DFT results

Compound  Space group  Method  Magnetisation [T]  Spin polarisation at Fermi level [%]
LaSc2Ag  P4mm  r2SCAN meta-GGA  0.16  -15
triclinic KNp2Cl8  P-1  r2SCAN+U  0.28  100
Rb2UPuS4  P2/m  r2SCAN+rVV10  0.41  100
orthorhombic Gd2Ti3Ge4  Pnma  r2SCAN meta-GGA  1.13  -9